Computed values

According to ωB97X-D3(BJ), gaseous BMe2(dmp) (name: (3-dimethylaminopropyl)dimethylborane) has a Hirshfeld charge on B of 0.05 e, a charge per CH3 ligand (Hirshfeld) of -0.15 e and a Hirshfeld charge on the 3-dimethylaminopropyl ligand of 0.24 e.